DFT results

DFT-PBEsol gives the band of the bend of SiH bonded to three Si (2 modes per cell) at the reacting site before the step Si-H* + SiMe3(NMe2) → Si-SiMe3* + HNMe2 on 2×1-reconstructed (100) face of silicon with one hydrogen atom chemisorbed on every dimer atom (cell covering 1.2 square nanometres) a mean harmonic wavenumber weighted by IR intensity of 582 1/cm.
rev-vdW-DF2 gives the band of the symmetric N-H stretch of weakly hydrogen-bonded NH2 bonded to Si (the higher in wavenumber of 2 such; 2 modes per cell) at the reacting site before the step N-H* + Hf(NEtMe)4 → N-Hf(NEtMe)3* + HNEtMe on α-cristobalite SiO2(101) with 4.9 NH2 per nm² (1.6 nm² cell) (remark: such values missed their lab check in r2SCAN+rVV10; one of several forms of this termination) a mean harmonic wavenumber weighted by IR intensity of 3340 1/cm.
DFT-PBEsol predicts that the band of the symmetric Si-N stretch of N bonded to Hf and two Si (mixed with the skeletal bend at Si bonded to Cl, Hf and three N; one mode per cell) at the reacting site after the step HfCl4 → HfCl3* + Cl* on bare β-Si3N4(0001) (1.5 nm² cell) (remark: such values missed their lab check in r2SCAN+rVV10; the product may have lower forms; less sure, as it couples to atoms that were held) has a wave number (harmonic) of 797 1/cm.